Calculated properties

Formula & Space group & System & Method & Remark & Result \\
\hline
a-InGaZnO (In:Ga:Zn = 2:1:1) & - & O atom (bonded to 3 In and 1 Ga; to 2 In and 1 Ga without the defect; 2.68 Å from the defect) at interstitial H (charge -1; as H on metal; nearest metals In at 1.8 Å, Ga at 2.4 Å, In at 2.6 Å, In at 3.2 Å and Zn at 3.4 Å) & r²SCAN & such values missed their lab check; a learned potential made the glass; usually not the lowest form at this charge; includes a lasting rearrangement of the glass & quadrupole coupling C_Q of ¹⁷O 4.13 MHz; field-gradient asymmetry η 0.58 \\
gaseous PFCl⁻ & - & singlet, anion of: chlorofluorophosphorus & ωB97X-D3(BJ) & - & Hirshfeld charge on the P atom -0.40 e; Hirshfeld charge on the F atom -0.26 e; Hirshfeld charge on the Cl atom -0.34 e \\
amorphous InGaZnO4 & - & In atom (with a share of the trapped electrons; neighbours O at 2.10, 2.14, 2.17 and 2.38 Å; nearest metal In at 2.80 Å; 2.7 Å from the defect) at interstitial H (charge -1; as a hydroxyl; nearest metals Zn at 2.2 Å, Ga at 2.4 Å, Ga at 2.6 Å, In at 2.7 Å and Ga at 3.1 Å) & r²SCAN & such values missed their lab check, which had only other elements; a learned potential made the glass; the structure isn't a minimum in HSE06; metals trap two of the electrons, and in HSE06 such forms are almost never as stable as charge +1; includes a lasting rearrangement of the glass & quadrupole coupling C_Q of ¹¹⁵In -263 MHz; field-gradient asymmetry η 0.28 \\
gadolinium-doped ZrO2 in the polar Pca2_1 phase, Gd on 6.25% of cation sites with compensating V_O on 1.56% of O sites & - & (111) film at +2% biaxial strain, one quasi-random Zr30Gd2O63 cell, uniform polarization reversal through the tetragonal structure & LDA & the same calculation in r2SCAN+rVV10 missed its lab check; the tetragonal structure is distorted; real films switch at far lower fields & intrinsic coercive field from the path's steepest slope (forward) 9.1 MV/cm; intrinsic coercive field from the path's steepest slope (backward) 7.1 MV/cm \\
clean Al0.5Ga0.5N(10-10) & - & reaction NH3(g) → NH2* + H* (dissociative adsorption; NH2 goes to the Ga atom and H to the N atom) at two bonded surface atoms (bare Ga and bare N), 1.27 nm² cell & RPBE//r2SCAN+rVV10 & r2SCAN+rVV10 missed its lab check on barriers; one random arrangement of the alloy & transition-state energy (relative to the separated reactants) -0.26 eV; reverse barrier 1.23 eV \\
m-hafnia & - & C interstitial defect (C_i), net spin 0 μB at charge 0 and 1 μB at charge -1, in a metastable form at charge -1 & HSE & one charge is never the lowest (negative U) & transition level above valence band (0/-1) 4.43 eV; transition level below conduction band (0/-1) 1.29 eV \\
HI surface species on ScSi(010) with Sc and Si in the topmost layer (axis lengths c < a < b) & - & - & detailed balance with unit sticking on r2SCAN+rVV10//rev-vdW-DF2 & the same calculation in rev-vdW-DF2 missed its lab check on binding energies & log10 of the desorption rate constant in s⁻¹ (200 °C) 7.8; log10 of the desorption rate constant in s⁻¹ (300 °C) 9.0; log10 of the desorption rate constant in s⁻¹ (400 °C) 9.8 \\
Pt & Fm-3m & 1/2⟨110⟩ edge dislocation, Burgers vector 1/2⟨110⟩, line along ⟨112⟩, glide plane (111), dipole array with cores 25 Å apart & r2SCAN on PBEsol geometries & not checked against measurements & line energy (core and elastic parts) 0.708 eV/Å \\
p(2×2) asymmetric-dimer structure of clean Si(100) & - & BCl3 adsorbed, 1.18 nm² cell & transition-state theory on r2SCAN+rVV10 & - & Arrhenius activation energy of molecular desorption (250 °C) 0.90 eV; log10 of the prefactor of molecular desorption in s⁻¹ (250 °C) 16.4; log10 of the rate constant of molecular desorption in s⁻¹ (150 °C) 5.6; log10 of the rate constant of molecular desorption in s⁻¹ (250 °C) 7.7; log10 of the rate constant of molecular desorption in s⁻¹ (350 °C) 9.1; log10 of the rate constant of molecular desorption in s⁻¹ (450 °C) 10.0 \\
PF3⁻ formation from Pt(PF3)2 by gas-phase DEA with loss of neutral Pt(PF3) & - & - & B2GP-PLYP-D3(BJ)//ωB97X-D3(BJ) & not checked against measurements & thermochemical threshold energy at 0 K 2.30 eV \\
gas-phase reaction CH2CCHC(CH2)OH → CH2CCHC(CH2)O + H & - & - & a collision-limit estimate on ωB97M-V//PBE0-D3(BJ) with Lindemann falloff & not checked against measurements & log10 of an upper bound on the rate constant in s⁻¹ (300 °C, in 100 Pa of N2) -15.0 \\
SiOCN glass (H atomic fraction 11%, model stoichiometry Si40O40N18C10H14) & - & reaction Si-O + HF → Si-F + H-O of one molecule with one Si-O bond, at one 1.65 Å bond picked for a low transition state, with the attacked Si bonded to 1 O, 2 N and 1 C, and the leaving O to 2 Si at an angle of 121° to the bond & r2SCAN+rVV10 & this method missed its lab check on reaction energies; the glass is a bond-switching model & free energy of reaction (each gas at 1 bar, 25 °C) 0.14 eV; free energy of reaction (each gas at 1 bar, 400 °C) 0.68 eV; free energy of reaction (each gas at 1 bar, 900 °C) 1.38 eV \\
aqueous [Ti(C5H8NO2)(OH)3(H2O)] & - & distorted octahedral, singlet, ligand bound by 1 amine N and 1 carboxyl O; ligand, in any protonation state: L-prolinate & ωB97M-V/SMD//B3LYP-D4 with no outer waters & - & intrinsic atomic orbital charge on Ti 1.46 e; intrinsic atomic orbital charge on the L-prolinate ligand -0.44 e; mean intrinsic atomic orbital charge per hydroxide ligand -0.39 e; intrinsic atomic orbital charge on the water ligand 0.13 e; intrinsic atomic orbital charge on the most positive H 0.431 e \\
isolated neutral Na–Cs atom pair & - & lowest electronic state found, relative to the separate atoms & scalar-relativistic r2SCAN & not checked against measurements & interaction energy (3.25 Å apart) -0.252 eV \\
MgCl2(10-14) facet & - & reaction Mg* + 2 Cl* + 2 HCOOH(g) → Mg vacancy + Mg(HCOO)2(g) + 2 HCl(g) at a top Mg atom (originally bonded to 5 Cl), 1.56 nm² cell & ωB97M-V//r2SCAN+rVV10 & r2SCAN+rVV10 missed its lab check on which materials etch & overall reaction energy per atom removed 2.96 eV \\
amorphous In-Zn-O with In:Zn = 1:2 & - & O atom (bonded to 2 In and 2 Zn; 3.55 Å from the defect) at an O vacancy holding one H (charge +1; as H on metal; the missing O was bonded to 1 In and 2 Zn; nearest metals Zn at 1.9 Å, In at 2.0 Å, Zn at 2.0 Å, In at 3.2 Å and Zn at 3.3 Å) & HSE06 on r2SCAN geometries & such values missed their lab check; a learned potential made the glass & quadrupole coupling C_Q of ¹⁷O 5.56 MHz \\
amorphous Ga-Zn-O with Ga:Zn = 2:1 & - & Zn atom (neighbours O at 1.85, 1.89 and 1.91 Å; nearest metal Ga at 2.89 Å; 4.3 Å from the defect) at an O vacancy (charge +1; the missing O was bonded to 3 Ga; nearest metals Ga at 1.9 Å, Ga at 2.1 Å, Ga at 2.4 Å, Ga at 2.8 Å and Zn at 3.1 Å) & LAK on r2SCAN geometries & not checked against measurements; a learned potential made the glass; the isotropic part lacks core polarization; this form is never the stable one in HSE06 & isotropic ⁶⁷Zn hyperfine coupling 17.2 MHz; principal ⁶⁷Zn hyperfine value (smallest in size) 16.6 MHz; principal ⁶⁷Zn hyperfine value (middle in size) 17.0 MHz; principal ⁶⁷Zn hyperfine value (largest in size) 17.9 MHz \\
c-boron nitride & - & Zn interstitial defect (Zn_i), charge +2, no free-carrier scattering, 1e20 defects/cm³, 300 K, relaxation-time approximation & r2SCAN + T-matrix and Boltzmann transport & this method missed its lab check on dopants that give free carriers; the defect's scattering is probably a little low & phonon frequency (below which 50% of the heat is carried) 9.1 THz; phonon mean free path (below which 50% of the heat is carried) 100 nm \\
Cu2 Si2 Y1 & I4/mmm, #139 & r2SCAN structure & GGA-PBEsol & - & product ρλ of resistivity and mean free path (constant mean free path, along a) 16.8 ×10⁻¹⁶ Ω m²; product ρλ of resistivity and mean free path (constant mean free path, along c) 13.6 ×10⁻¹⁶ Ω m²; product ρλ of resistivity and mean free path (constant mean free path, from the conductivity's mean over directions) 15.6 ×10⁻¹⁶ Ω m² \\
β-Si3N4 & P63/m & Sb on N's site, on the N site with 3 Si neighbours at a mean 1.74 Å, net spin 0 μB at charge -2 and 1 μB at charge -3 & HISS + one-dimensional multiphonon theory with HSE06 coupling & it has rearranged away from the named sites; one charge is never the lowest (negative U); the repulsion is overstated; depends on where the coupling is taken; such values missed their lab check badly, and real capture can be far faster & direct multiphonon capture cross-section at 300 K (electron capture at charge -2) 7.6e-20 cm² \\
Sn(NEtMe)4 adsorbed on α-cristobalite SiO2(101) with 4.9 single silanols per nm² & - & coverage 0.61 per nm², intact & r2SCAN+rVV10 & - & net Bader charge on the adsorbate 0.18 e; vacuum level shift on adsorption -1.07 eV \\
gas-phase reaction Al(CH3CH(CH3)O)(CH3)2 + Si(NH2)(OSiH3)3 → Al(NHSi(OSiH3)3)(CH3)2 + CH3CH(CH3)OH & - & second reactant: a molecular model of an amino group on oxide; surface modeled: silicon oxynitride & collision-limit rate theory on PW6B95-D3(BJ)//ωB97X-D3(BJ) & not checked against measurements; no saddle was found, and the real rate may be far lower; the pair has a much lower bound form, so the molecule may stay on the site instead; the new group bends back onto the metal, which a surface may not allow & log10 of an upper bound on the rate constant in cm³ molecule⁻¹ s⁻¹ (100 °C, high-pressure limit) -14.9; log10 of an upper bound on the rate constant in cm³ molecule⁻¹ s⁻¹ (200 °C, high-pressure limit) -14.1; log10 of an upper bound on the rate constant in cm³ molecule⁻¹ s⁻¹ (300 °C, high-pressure limit) -13.6; log10 of an upper bound on the rate constant in cm³ molecule⁻¹ s⁻¹ (400 °C, high-pressure limit) -13.2 \\
Al(NMe2)3 adsorbed on Ru(0001), with a quarter layer of O in hcp hollows (2×2) & - & coverage 0.99 per nm², intact & rev-vdW-DF2 & - & shortest bond from adsorbate Al to surface O 1.83 Å \\
amorphous In-Ga-Zn oxide (In:Ga:Zn = 1:3:6) & - & O atom (neighbours Zn at 1.86 Å (which has 4 O), Zn at 1.89 Å (3 O), Zn at 1.90 Å (4 O); 2.72 Å from the defect) at an O vacancy holding one H (charge 0; as H on metal; the missing O was bonded to 4 Zn; nearest metals Zn at 2.0 Å, Zn at 2.0 Å, Zn at 2.0 Å, Zn at 2.2 Å and Zn at 3.2 Å) & LAK on r2SCAN geometries & a learned potential made the glass; it may ionize in a larger cell; this form is never the stable one in HSE06 & net s spin on the atom (in its PAW sphere) 0.004 electrons; net p spin on the atom (in its PAW sphere) 0.045 electrons \\